Calculated properties

gas-phase dissociative electron attachment e⁻ + VO(OMe)2 → VO(OMe) + OCH3⁻ / ωB97M-V//ωB97X-D3(BJ) (remark: not checked against measurements; unsure, as CCSD(T) disagrees) / thermochemical threshold energy at 0 K: 2.63 eV
dissociative electron attachment to gas-phase GeFCl2 yielding GeCl2⁻ + F / ωB97M-V//ωB97X-D3(BJ) (remark: not checked against measurements) / thermochemical threshold energy at 0 K: 1.69 eV